Calculated properties

* (10-11)-oriented BaGe3 surface [P63/mmc], 3.8 Å film: DFT (PBE) calculated E_g (direct) 0.630 eV
* rhombohedral perovskite lanthanum gallate, neutral antisite lanthanum on the gallium sublattice (LaGa), 30-atom cell, from the pure elements: DFT (PBE) (remark: doubtful: it includes the strain energy of another functional's geometry) defect formation energy 1.19 eV
* (010)-oriented InGaS3 surface [Cc], 6.7 Å film: DFT (PBEsol) ionization energy 6.41 eV
* zinc-blende CdSe [F-43m]: PET-MAD-S 1.6 (machine-learned potential) Hill shear modulus 15.19 GPa, E_VRH 41.22 GPa, elastic constant C11 59.84 GPa, elastic constant C12 42.04 GPa, elastic constant C44 21.74 GPa, Poisson's ratio (Voigt–Reuss–Hill average) 0.357 [observed: CdSe (F-43m): Young's modulus 53 GPa (film, on GaSb (211)B substrate, nanoindentation); CdSe (P63mc): shear modulus 15.3 GPa, Poisson's ratio 0.37]
* In2GaAlO6 [Cm]: DFT (PBEsol) formation energy from the elements -2.08 eV per atom
* NbSe2 (niobium diselenide) [P63/mmc], two-dimensional structure, 1 layer: DFT-LDA (remark: doubtful: it includes the strain energy of another functional's geometry) formation energy from the elements -0.82 eV per atom
* CrF3 [R-3c], O substituting for F, 1 in 24: DFT (PBE) a-axis length 5.033 Å, lattice parameter c 13.31 Å, average nearest-neighbor distance at the 2-coordinate dopant site 1.785 Å, change in average atomic volume -0.964 %
* D023 ZrAl3 [I4/mmm], Ta substituting for Zr, 10% Ta: DFT (PBEsol) N(E) within ~0.4 eV of E_F 0.282 states/eV per atom
* delta′-niobium mononitride [P63/mmc], bismuth substitutional on niobium (BiNb), 1 in 18: PET-OMat-S (machine-learned potential) substitutional energy 5.80 eV
* cubic calcium fluoride, neutral vacant fluorine site (VF), 48-atom cell: PBE0@PBE calculated largest E_g near the Fermi energy 7.078 eV, calculated energy of the lowest unoccupied state relative to the highest occupied state 2.349 eV, total magnetization of the cell 1 μB, largest on-site spin moment 0.028 μB [observed: undoped CaF2 (fluorite, Fm-3m): band gap 12.2 eV (low temperature)]
* CrSi (chromium monosilicide) [P213], (001)-oriented surface, 4.5 Å film: DFT (r2SCAN) (remark: doubtful) N(E) within ~0.2 eV of E_F 0.474 states/eV per atom
* AgAuSSe [R3m], (11-20) surface, 4.0 Å film: DFT-LDA electron work function 5.88 eV
* AuTlSe2 [I-4m2], (100) surface, 5.5 Å film: DFT (PBEsol) calculated electronic band gap 0.00 eV
* Si2GeO6 [C222]: WC mean atomic volume 14.7 Å³/atom
* PbSn3O8 [Cmmm]: r2SCAN+rVV10 calculated E_g (direct) 0.921 eV
* rhombohedral Bi2Se3 [R-3m], sheet, 1 layer: PBE+D3(BJ) average nearest-neighbour interatomic distance 2.901 Å, thickness d from the bottommost to the topmost atom 7.042 Å, a-axis length 4.123 Å